DFT results

ferroelectric orthorhombic HfO<sub>2</sub>, (Mg<sub>Hf</sub> + Zr<sub>Hf</sub>) complex, ground-state structure at each charge state q | HSE06 (remark: its two charges lie on unlike sites or axes; not checked against measurements) | (0/-2) charge transition level above the VBM: 1.39 eV | linear pressure coefficient of ε(0/-2) − E<sub>VBM</sub>: -1 meV/GPa | ∂(E<sub>CBM</sub> − ε(0/-2))/∂P: 9 meV/GPa
Q³ α-cristobalite SiO<sub>2</sub>(101) surface (4.9 SiOH nm⁻²), band of the Hf-O stretch of OH bonded to Hf (mixed with the bend of OH bonded to Hf; the 3rd highest in wavenumber of 3 such; 2 modes per cell) at the reacting site before the step Hf-O-H* + TiCl4 → Hf-O-TiCl3* + HCl (earlier: HfCl4 binds at O-H and loses Cl as HCl, then H2O replaces the grafted group's Cl with OH, releasing HCl (three times)), 1.6 nm² supercell | PBEsol (remark: not checked against measurements) | IR intensity per cell with the field normal to the surface: 2.2 km/mol
interstitial H in amorphous In-Sn oxide (In:Sn = 9:1), 153-atom sample no. 4, Fermi level at the conduction band minimum, against ½H2 | HSE06 (remark: a learned potential made the glass; the activation energy is too high, to judge by measurements on In-Ga-Zn oxides) | formation plus migration energy for long-range diffusion, from the lowest-energy site, charge state +1: -0.27 eV
Ti(CH<sub>3</sub>)Cl<sub>3</sub> + H → TiCl<sub>3</sub> + CH<sub>4</sub> reaction with all species adsorbed on Si/Ti-terminated Ti<sub>5</sub>Si<sub>3</sub>(0001) | rev-vdW-DF2 (remark: this method missed its lab check; the program warned about an electronic state; a much lower path may exist) | activation energy relative to the separately adsorbed reactants: 1.96 eV
alpha-aluminum(III) oxide (space group R-3c), Bi atom occupying an Al lattice site, q = +1, S = 1/2, approximately C3 symmetry | DD-PBE0 on HSE06 geometries | sum of Al atomic spin populations: -0.01 electrons | sum of Bi atomic spin populations: 0.25 electrons | sum of O atomic spin populations: 0.75 electrons
amorphous In-Ga oxide (In:Ga = 1:2), 12 O atoms (those within 4 Å of the defect) at an O vacancy (charge 0; the missing O was bonded to 1 In and 2 Ga; nearest metals Ga at 1.2 Å, In at 2.2 Å, Ga at 2.6 Å, Ga at 2.8 Å and Ga at 3.5 Å) | r2SCAN (remark: not checked against measurements; a learned potential made the glass) | average initial-state O 1s core-level binding energy shift relative to the same atoms in the defect-free structure: 0.05 eV
one S atom on free-standing monolayer 1H-MoS2 with O in place of one S of the upper face | r2SCAN+rVV10 (remark: barely checked against measurements; a lower state that displaces an atom of the sheet isn't counted) | binding energy E<sub>b</sub> at the lowest-energy site (with respect to the isolated atom, positive for binding): 1.99 eV | ΔE<sub>trap</sub> at the deepest site (relative to a pristine-sheet adatom, negative if trapped): 0.01 eV
Ti(0001) with 0.8×10¹⁴ Br/cm² on its terrace, etch step *Ti + *Br → TiBr(g) (the Ti is an adatom, and takes Br from the terrace), surface unit cell of 1.19 nm² | r2SCAN+rVV10 (remark: not checked against measurements; r2SCAN+rVV10's magnetism here may be an artefact) | surface reaction energy before product desorption: -0.03 eV
rhodium (111) surface, bare before adsorption, with 8.0 × 10¹⁴ Br atoms/cm² adsorbed, reaction 1/2 Br2(g) → Br(surface), surface unit cell of 0.75 nm² | r2SCAN+rVV10 (remark: this method missed its lab check; r2SCAN+rVV10's magnetism here may be an artefact) | average ΔE of reaction over the coverage range from zero to the present coverage: -1.85 eV | mean reaction energy between 5.4 nm⁻² and this coverage: -0.81 eV
TiO<sub>2</sub>/SiO<sub>2</sub> superlattice (anatase structure, (001) orientation), 5:1 cation-plane layering, unstressed cell, C2 symmetry, ideal anatase cell axes, a ≤ b | LDA (remark: not checked against measurements; functionals give different space groups) | average polar displacement of Ti along a: 0.005 Å | avg. Ti polar shift ∥ b: 0.005 Å | average polar displacement of Ti along c: 0.000 Å | polarization estimated from nominal ionic charges: 0.5 μC/cm2
elementary step SiH<sub>2</sub>Cl<sub>2</sub>* → SiHCl<sub>2</sub>* + H* on the Si termination of Mo<sub>3</sub>Si(110) at 14.8 nm⁻² F precoverage, 1.35 nm² surface supercell | harmonic transition-state theory on rev-vdW-DF2 (remark: this method missed its lab check on clean surfaces' barriers; the surface itself rearranges; the layer rearranges into a higher form than its reference, and a lower one may exist; the layer rearranges into a lower form than its reference; the layer has a lower arrangement that the search missed; counts from the reactant's rearranged layer; may include a further rebuilding of the surface) | log10 of the site-normalized backward rate constant in s⁻¹ at unit coverages, 300 °C: -0.7
m-HfO<sub>2</sub> (001) slab in vacuum (P21/c, 6 cation layers), 2×1 cell, bare, 1 Mg and 1 V_O per 53 Å² cell with Mg substituted for Hf, dopants in the outermost cation layer | r2SCAN on r2SCAN+rVV10 geometries (remark: not checked against measurements) | solution energy of magnesium for host + rock-salt MgO → Mg-doped host + monoclinic HfO<sub>2</sub>: -0.015 eV per Mg | vacuum-level step change ΔΔE_vac (doped minus undoped, dopant side minus opposite side): -0.55 eV
gamma-InSe (space group #160), Pt<sub>i</sub> defect | HSE06 (remark: a lower state may be missing; this method missed its lab check) | only stable charge state: 0.00 e
reaction Al(CH3)2Cl* → Al(CH3)2* + Cl* on Al-terminated γ-TiAl(110) precovered with 8.8 CH3 per nm², 1.37 nm² surface supercell | r2SCAN+rVV10//rev-vdW-DF2 (remark: the same calculation in rev-vdW-DF2 missed its lab check on clean surfaces' barriers; the layer has a lower arrangement that the search missed; the barrier may be too high, as the path starts above the reactants' lowest state; the saddle has no imaginary mode on a rigid slab; the surface itself rearranges; counts from the reactant's rearranged layer; the top may be too high, as its layer is in a higher form than the reactant's; the search may have missed a lower arrangement of the layer; may include a further rebuilding of the surface; the layer is metastable; the slab's lower magnetic state isn't used; it binds differently on the clean surface) | transition-state destabilisation relative to the clean surface, both energies referenced to the gas (positive = less stable): 1.95 eV
antiparallel bilayer of MgBr<sub>2</sub> on GaSe sliding from AbbA BaC to AbbA CbA stacking, atomic planes listed from the bottom, A/B/C for anions, layers strained to share one in-plane unit cell | r2SCAN+rVV10 (remark: not checked against measurements; the shear stress is rough) | peak interlayer shear stress (out of AbbA BaC stacking): 218 MPa
rutile-type TiO<sub>2</sub> with 2 Sc and 1 W substituted on the Ti sublattice per 16-formula-unit cell, Cm symmetry, lowest in energy of the configurations tested, zero-stress cell, axes as in ideal rutile (a ≤ b), single domain at constant strain and 0 K | LDA (remark: the same calculation in r2SCAN+rVV10 missed its lab check; the rutile cell can't hold a distortion that may lower it; functionals disagree on how polar it is; the cell is polar, so this may be a frozen ferroelectric's response; undoped rutile TiO2 comes out much too soft) | relative permittivity ε<sub>r</sub> in the b direction from the D–E chord between ±1 MV/cm: 145 | induced polarisation along the b axis at 1 MV/cm, in the stiffer sense: 12.30 μC/cm2 | energy stored per unit volume in a 1 MV/cm field along the stiffer of the ±b directions: 5.40 J/cm³ | induced polarisation along the b axis at 1 MV/cm (softer polarity): 13.15 μC/cm2 | b-axis energy storage density (ESD) at 1 MV/cm in the softer sense: 5.86 J/cm³